Simulation summary

Formula & Symmetry & Case & Theory & Remark & Result \\
\hline
unsupported (11-20) slab of corundum-type α-Ga$_{2}$O$_{3}$ (space group R-3c) containing 5 cation layers & - & indices defined for lattice constants 5.0, 5.0, 13.4 Å, nothing adsorbed & r2SCAN+rVV10 & not checked against measurements & surface energy γ (mean of both faces) 1.9 J m-2; energy relative to the bulk β (C2/m) phase 457.8 meV per cation; energy of the crystal that it was cut from relative to the bulk β (C2/m) phase -1.3 meV per cation; size of the vacuum-level shift from one face to the other 0.01 eV \\
clean a-InGaZnO$_{4}$ slab & - & C atom (bonded to 3 H and Si; one of 3 alike) of intact adsorbed SiMe3Cl, coverage = 0.86/nm2 & r2SCAN+rVV10 & one small patch, and a learned potential made the glass; at best metastable, as a reacted form is lower & internuclear distance of the carbon-hydrogen bond 1.09 angstrom; internuclear distance of the carbon-silicon bond 1.85 angstrom; height relative to the topmost heavy atom of the surface before adsorption 1.3 angstrom \\
amorphous SiBCN with 8 at.% H (Si$_{28}$B$_{24}$N$_{54}$C$_{8}$H$_{10}$ model) & - & reaction Si-N + H2O → Si-OH + H-N of one molecule with one Si-N bond, for a single 1.86 Å bond selected for its low transition-state energy, attacked Si coordinated by 3 N and 1 C, leaving N by 3 Si at 107° and 119° to that bond & PBE0-D3(BJ) on r2SCAN+rVV10 geometries & the glass is a bond-switching model; this glass's gap and easiest reactions may be those of defects & calculated electronic gap of the cell at k = 0 before the gas molecule enters 4.30 eV; calculated Γ-point band gap of the supercell in the pre-reaction complex 4.28 eV; calculated zone-center band gap of the transition-state supercell 4.29 eV; calculated zone-center band gap of the reacted supercell 4.36 eV \\
2×1 reconstruction of the clean Si(001) surface & - & reaction H2O(g) → OH* + H* (dissociative adsorption) at neighbouring atoms of two dimers in one row (bare Si and bare Si), 2.36 nm² simulation cell & RPBE//r2SCAN+rVV10 & r2SCAN+rVV10 missed its lab check on barriers; the path was followed in a higher electronic state & activation energy from the adsorbed state 0.33 eV; apparent barrier referenced to separated reactants -0.11 eV; E$_{a}$,rev 1.70 eV \\
a regular Si-O bond near the interface of nitrided SiO2 on 4H-SiC(11-20) & - & 0.7 Å into the amorphous SiO2 from interface 1, total charge 0, reaction: Si-O + H2O → Si-OH + H-O & DFT (r2SCAN) & one path at one site in one model; may include a change elsewhere in the stack; not checked against measurements & ΔE$_{IS}$ vs. neutral site + H$_{2}$O(g) 0.66 eV; TS energy referenced to the separated reactants, neutral site and gas-phase H$_{2}$O 1.91 eV; energy of the final state with respect to the neutral site plus free H$_{2}$O 1.61 eV \\
solid Hf(C8H14NO2)2(OiPr)2 (C8H14NO2 has SMILES CCN(CC)C(=O)C=C(C)[O-]) & - & molecular crystal, space group P21/c, 4 formula units per primitive cell, hypothetical packing copied from the Zr analogue & rev-vdW-DF2 & - & average length of the Hf–O bonds 2.076 angstrom; closest intermolecular C···H contact 2.79 angstrom; closest approach of hydrogen atoms in different molecules 2.24 angstrom; closest intermolecular O···H contact 2.56 angstrom; closest intermolecular Hf···C contact 4.14 angstrom \\
quartz (SiO$_{2}$) & P3$_{2}$21, trigonal & $\mathrm{Ag_{Si}}$ defect, charge 0, spin 1/2, about C2 symmetry, nucleus: Ag with 4 O at 1.89 to 2.05 Å, part of the defect, 2.05 Å from the atom with the most spin & hybrid DFT (HSE06) & HSE06, which gave the structure, may spread the hole too far & Voronoi atomic spin population ρ 0.100 electrons; s-projected spin magnetization within the atom's PAW sphere -0.024 electrons; p-orbital spin population in the atom's PAW sphere 0.010 electrons; atomic d spin population ρ$_{d}$ (PAW sphere) 0.116 electrons; f-orbital spin population in the atom's PAW sphere 0.002 electrons \\
interstitial Co in amorphous Si$_{3}$N$_{4}$ & - & in charge state 0, mean value across supercells & DD-PBE0 on r2SCAN geometries & not checked against measurements; a learned potential made the glass; charge or spin leaves the guest in some cells; the guest binds to a flaw of the glass in some cells; an electronic state is unsure; a lower path may be missing & barrier to diffuse 10 Å from its lowest-energy site 2.76 eV \\
cubic Sc2O3 & Ia-3 & F on O's site, in its lowest form at each charge & DFT (r2SCAN) & not checked against measurements & lowest principal value of the elastic dipole tensor for q = +1, E$_{F}$ = E$_{VBM}$ (positive = expansive) 0.5 eV; middle of the three eigenvalues of the elastic dipole P, charge state q = +1, Fermi level pinned at the VBM, P > 0 for expansion 1.7 eV; maximum eigenvalue of the elastic dipole tensor P$_{ij}$ for q = +1 and E$_{F}$ = E$_{VBM}$ (positive = expansive) 1.9 eV \\
t-ZrO$_{2}$ (space group P42/nmc) with uncompensated vacancies on 1.56% of the O sublattice & - & epitaxially constrained to the polar phase's +2% biaxially strained (001) plane, in its own most stable orientation, Zr$_{32}$O$_{63}$ cell & r2SCAN+rVV10 & the tetragonal cell is distorted, and is tetragonal only on average & cell volume divided by the number of cation sites 35.22 Å^3; σ$_{∥}$ (mean in-plane stress, tensile positive) 0.5 GPa \\
otherwise hydrogen-terminated Ge(001) 2x1 surface & - & reaction Si2H6(g) → SiH3* + SiH3* (dissociative adsorption) at the two atoms of one dimer (bare Ge and bare Ge), 2.56 nm² simulation cell & r2SCAN+rVV10 & - & ZPE(TS) − ZPE(adsorbed state) 0.02 eV; zero-point vibrational contribution to the energy of the activated complex, relative to the separated reactants 0.03 eV; change in the pre-reaction adsorption energy on including ZPE 0.02 eV; ZPE contribution to the overall reaction energy, from the separated reactants to the product 0.03 eV \\
amorphous In-Ga-Zn oxide (In:Ga:Zn = 5:1:3) & - & O atom (bonded to 2 In and 1 Ga at 1.83 to 2.21 Å), defect-free, quenched sample 3 & DFT (r2SCAN) & such values missed their lab check; a learned potential made the glass & nuclear quadrupole coupling constant C_Q of ¹⁷O 2.56 MHz; quadrupolar asymmetry parameter η$_{Q}$ 0.86 \\
gaseous YFCl2 & - & name: dichlorofluoroyttrium & ωB97X-D3(BJ) & - & ZPE 0.099 eV \\
bcc Mo(110)/Cl/bcc Mo(110) junction with 3.6 Cl atoms per nm² & - & stack given from the bottom upwards, close-packed rows aligned & r2SCAN + Landauer transport & this method missed its lab check on sharp joins of pure metals; an idealized interface & RA product 0.645 fΩ m²; mean electron reflectance 42.7 %; Landauer–Büttiker conductance per unit area 0.6629 ×10¹⁵ S/m² \\
hydroxylated (-111) surface of monoclinic HfO$_{2}$ with 2.3 terminal and 2.3 bridging OH groups per nm² & - & surface Hf atom (bonded to 6 O, and to S of the adsorbate; 1.8 Å below the adsorbate-free surface's top heavy atom) beside intact adsorbed BuSH, coverage = 0.76/nm2 & HSE06 ΔSCF on r2SCAN+rVV10 geometries & its lab check passed, but had no case like this; its calibration, in a metal, may not carry over; less sure for a transition metal in a compound & binding energy E$_{b}$ of the hafnium 4f7/2 level with respect to the vacuum level of the surface without adsorbates (calibrated to one measured line) 21.39 eV \\
zinc-blende AlP & F-43m, cubic & $\mathrm{Cr_{i}}$ defect & hybrid DFT (HSE06) & a lower state may be missing; a charge may not be stable; a further charge may be stable; this method missed its lab check & q$_{max}$ (stable charge states) 2 e \\
amorphous Ga-Zn oxide (Ga:Zn = 1:2) & - & O atom (bonded to 2 Ga and 2 Zn at 1.89 to 2.25 Å), defect-free, quenched sample 2 & LAK on r2SCAN geometries & such values missed their lab check; a learned potential made the glass; the sign means little, as η is near 1 & nuclear quadrupole coupling constant C_Q of ¹⁷O -3.21 MHz \\
gas-phase reaction SbH2(NHtBu) → SbH2(NH2) + Me2C=CH2 & - & - & ωB97M(2)//PBE0-D3(BJ) & not checked against measurements & one-step activation enthalpy at 298 K 280.5 kJ/mol \\
the gas-phase protolysis AlCl3 + CH3OH → Al(CH3O)Cl2 + HCl & - & - & ωB97X-D3(BJ) & - & newly formed Al–O bond distance in product 1 1.67 angstrom; first-product Mayer bond order for the newly created Al–O bond 1.25; Hirshfeld charge of Al in the first product 0.60 e; distance between the newly bonded H and Cl atoms in the second product 1.28 angstrom; MBO(H–Cl) for the new bond in the second product 0.99 \\
β-Si3N4(10-10) with 4.5 NH2 and 4.5 NH per nm² & - & etch step (*N)3Si(NH2) + HF(g) + NH3(g) → (*N)3SiF + NH3(g) + NH3(g) (HF replacing NH2, with NH3 as the proton's relay), 1.32 nm² cell & HSE06-D3(BJ)//r2SCAN+rVV10 with a ωB97M-V cluster correction & not checked against measurements & ΔE$_{ads}$ of the co-adsorbed reactant pair (negative if favorable) -1.26 eV; energy of reaction for infinitely separated reactants and products -0.93 eV; energy of reaction from infinitely separated reactants to surface-bound products prior to desorption -1.68 eV; product desorption energy (total for both gas molecules) 0.75 eV \\
dissociative electron attachment to gas-phase HfH$_{4}$ yielding H⁻ and HfH$_{3}$ & - & - & PBE0-D3(BJ)//ωB97X-D3(BJ) & not checked against measurements & 0 K thermochemical threshold energy 2.65 eV \\
Cu(110) substrate with a pseudomorphic Ru coating & - & 3 ML & r2SCAN+rVV10 & - & work function Φ 4.54 eV; d$_{min}$(first layer–Cu_sub) 2.62 angstrom; q$_{Bader}$ per atom (first layer) -0.03 e; size of the outermost atomic layer's Hirshfeld spin moment, per atom 0.00 μB; top-layer ε$_{d}$ relative to E$_{F}$ -1.58 eV \\
gas-phase dissociative ionization e⁻ + Ru(CO)3(tBu-dad) → Ru(CO)3 + tBu-dad⁺ + 2 e⁻ & - & tBu-dad: 1,4-di-tert-butyl-1,4-diazabutadiene & r2SCAN-D4//ωB97X-D3(BJ) & not checked against measurements & 0 K thermochemical threshold energy 10.97 eV \\
P42/nmc tetragonal HfO$_{2}$, Eu on 12.5% of cation sites, compensating O vacancies on 3.12% of O sites & - & stress-free, Hf$_{28}$Eu$_{4}$O$_{62}$ SQS supercell, one configuration & DFT (LDA) & not checked against measurements; the tetragonal cell is distorted, and is tetragonal only on average & ε$_{∞}$ (mean) 5.09 \\